Simulation summary

- the reaction HCOO* → CO2* + H* on Ru(10-11): rev-vdW-DF2 C-H distance in the transition state (breaking bond) 1.48 Å, magnitude of the transition state's imaginary frequency (rigid slab) 653 cm-1, net Bader charge on the adsorbate in the transition state -0.95 e, zero-point correction to the forward barrier -0.18 eV